Simulation summary

rock-salt ScN (Fm-3m, No. 225)
functional: PBE
energy of formation: -2.01 eV per atom
experiment: formation enthalpy = -285 kJ/mol (298 K)

MnFeNiO4 (Imma), at 7.5 GPa
functional: PBEsol
density of states within about 0.4 eV of the Fermi level: 0.375 states/eV per atom
largest spin moment on one atom: 3.319 μB

Na3ScF2I4 (I4/mmm, No. 139)
functional: PET-MAD-S 1.6 (machine-learned potential)
energy of formation: -2.09 eV per atom

GeSnSeTe (R3m)
functional: PBE
energy of formation: -0.25 eV per atom

LaLuAl2O6 (I-42m, No. 121), -1.5% equibiaxial strain in (001)
functional: PBE
strain normal to the (001) plane: 1.169 %

2H-WS2 (P6_3/mmc, No. 194)
functional: GW (G₀W₀@PBE)
calculated band gap: 1.48 eV
experiment: band gap = 1.32 eV (indirect, bulk)

CoCu5 (P4/mmm, No. 123)
functional: MACE-MPA-0 (machine-learned potential)
bulk modulus: 138 GPa

La2Sn (P63/mmc)
functional: r2SCAN
lowest optical phonon at the zone centre (negative if imaginary): -54.96 cm⁻¹